Calculated properties

Compound & Space group & Method & Remark & Density of states within about 0.4 eV of the Fermi level [states/eV per atom] \\
\hline
W2Nb2Se3STe4 & P3m1 & rVV10 & doubtful: the average over energy may be far from the value at the Fermi level itself, and can even change the other way & 0.459 \\